rev-vdW-DF2 gives the reaction Ru(cymene)(chd)* → Ru(cyclo[C(C(CH3)2)CHCHC(CH3)CHCH])(chd)* + H* on Ru(0001) precovered with 3.8 NH per nm² (1.59 nm² cell, chd: 1,3-cyclohexadiene, cymene: p-cymene) (remark: this method missed its lab check on clean surfaces' barriers; the barrier may be too high, as the path starts above the reactants' lowest state; it binds differently on the clean surface) a transition-state energy relative to that on the clean surface, both referenced to the gas phase of 1.05 eV.
r²SCAN+rVV10//rev-vdW-DF2 predicts that the reaction of adsorbed Ir(CH2CHCH2)(CO)3 with adsorbed H to give adsorbed Ir(CO)3 and adsorbed CH3CHCH2 on Ir(211) pre-covered with 5.5 H atoms per nm² (slab cell with a surface area of 1.82 nm²) (remark: the same calculation in rev-vdW-DF2 missed its lab check on clean surfaces' barriers; only an estimate, as no saddle converged; the clean surface's value is doubtful) has a transition-state energy relative to that on the clean surface, both referenced to the gas phase of 1.25 eV.
RPBE//rev-vdW-DF2 predicts that the surface reaction H2(ads) + Cl(ads) → HCl(ads) + H(ads) on Rh(111) bearing 7.0 preadsorbed Cl per nm² (slab cell with a surface area of 1.01 nm²) (remark: it binds differently on the clean surface; the clean surface's value is doubtful) has a transition-state energy relative to that on the clean surface, both referenced to the gas phase of 1.19 eV.
r²SCAN+rVV10//rev-vdW-DF2 gives the dissociation step H2(a) → 2 H(a) over Mo(110) with an adlayer of 12.5 CO per nm² (slab cell with a surface area of 1.12 nm²) (remark: the same calculation in rev-vdW-DF2 missed its lab check on clean surfaces' barriers; it binds differently on the clean surface) a transition-state energy relative to that on the clean surface, both referenced to the gas phase of 1.03 eV.